{"formula": "AlSiNTe2", "sg": "P3m1", "case": "(11-21) surface", "xc": "r²SCAN+rVV10", "specific surface energy [J/m²]": 0.35}
{"formula": "V₃Be₂Si", "sg": "Cmcm", "case": "(130)-oriented surface", "xc": "r2SCAN", "specific surface energy [J/m²]": 2.94}
{"formula": "chalcopyrite MgSnP₂", "case": "(102)-oriented surface", "xc": "r2SCAN", "specific surface energy [J/m²]": 0.82}
{"formula": "CsC₄", "sg": "Pmma", "case": "(010)-oriented surface, different surface termination", "xc": "r²SCAN+rVV10", "specific surface energy [J/m²]": 0.60}
{"formula": "RbAgMgSnO4", "sg": "P21/c", "case": "(11-1) surface", "xc": "r2SCAN", "specific surface energy [J/m²]": 0.68}
{"formula": "TmAl₂Ge₂", "sg": "P3̄m1", "case": "(011̄1)-oriented surface", "xc": "r2SCAN", "specific surface energy [J/m²]": 0.80}
{"formula": "LuHgHf₂N₂", "sg": "P6₃/mmc", "case": "(101̄0)-oriented surface", "xc": "r2SCAN", "specific surface energy [J/m²]": 1.68}
{"formula": "Li₃Cd₂Zn₂NbS₈", "sg": "P4̄", "case": "(110)-oriented surface", "xc": "r2SCAN", "specific surface energy [J/m²]": 0.41}
{"formula": "L10 FePd", "sg": "P4/mmm", "case": "(201) surface", "xc": "r2SCAN", "specific surface energy [J/m²]": 1.92}
{"formula": "Ta5N6", "sg": "P63/mcm", "case": "(0001) surface", "xc": "r2SCAN", "specific surface energy [J/m²]": 2.40}
{"formula": "Th₃Ni₃Sb₄", "sg": "I4̄3d", "case": "(321)-oriented surface, spin polarisation off", "xc": "r2SCAN", "remark": "may be polar", "specific surface energy [J/m²]": 1.38}
{"formula": "K₂CdSnO₄", "sg": "I4̄", "case": "(101)-oriented surface", "xc": "r2SCAN", "remark": "perhaps lowered by a distortion", "specific surface energy [J/m²]": 0.59}
{"formula": "ZrMo₂O₈", "sg": "P4/nnc", "case": "(100)-oriented surface", "xc": "r2SCAN", "specific surface energy [J/m²]": 0.36}
{"formula": "Ir2CuB", "sg": "Cmcm", "case": "(100) surface", "xc": "r2SCAN", "specific surface energy [J/m²]": 2.21}
{"formula": "Mo2N", "sg": "P63/mmc", "case": "(10-16) surface", "xc": "r2SCAN", "specific surface energy [J/m²]": 2.74}
{"formula": "CeHf2O6", "sg": "Pbcn", "case": "(310) surface", "xc": "r2SCAN", "specific surface energy [J/m²]": 1.31}